Task: estimate the a mean-field microkinetic model on rev-vdW-DF2 (worse than guessing on published processes) result for thermally driven ALD of NiSi on nickel/silicon-terminated NiSi(111), dosing the diazadiene complex [Ni(iPr-dad)2] and then SiH4 (doses: 10 Pa for 2 s then 100 Pa for 10 s, with 5 s purges, iPr-dad: 1,4-diisopropyl-1,4-diazabutadiene) (remark: this model missed its lab check; growth from the precursor alone may be false; the model has no sink for the precursor's carbon, so any that stays limits growth; no growth of NiSi, with solid SiC favoured; that may be false, as this functional puts deposition too far uphill).
Answer: net growth per cycle (GPC) of Ni at 400 °C 0.00 atoms/nm² and net growth per cycle (GPC) of Si at 400 °C 0.00 atoms/nm²

Q: What does a mean-field microkinetic model on rev-vdW-DF2 (worse than guessing on published processes) give for NiSi2 thermal ALD (Ni(CH2CHCH2)Cp/purge/SiH3Cl/purge) on Si-terminated NiSi2(111) (doses: 10 Pa for 2 s then 100 Pa for 10 s, with 5 s purges) (remark: this model missed its lab check; growth from the precursor alone may be false; the model has no sink for the precursor's carbon, so any that stays limits growth; some by-products' volatility is assumed; saturation is unsure, as dense layers rebuild the surface; self-limited growth)?
A: The net growth per cycle (GPC) of Ni at 400 °C is 8.0 atoms/nm² and the net growth per cycle (GPC) of Si at 400 °C is 16 atoms/nm².

Task: estimate the a mean-field microkinetic model on r2SCAN+rVV10//rev-vdW-DF2 (worse than guessing on published processes) result for the Ni(CH2CHCH2)2/SiH3CH3 thermal ALD process for Ni2Si on Ni-terminated δ-Ni2Si(100) (indexed with b < a < c) (doses: 10 Pa for 2 s then 100 Pa for 10 s, with 5 s purges) (remark: this model missed its lab check; growth from the precursor alone may be false; the precursor already loosens a ligand as it lands; the model has no sink for the precursor's carbon, so any that stays limits growth; saturation is unsure, as dense layers rebuild the surface; self-limited growth, off the film's composition, with solid SiC favoured).
Answer: net growth per cycle (GPC) of Ni at 100 °C 2.2 atoms/nm² and net growth per cycle (GPC) of Si at 100 °C 4.4 atoms/nm²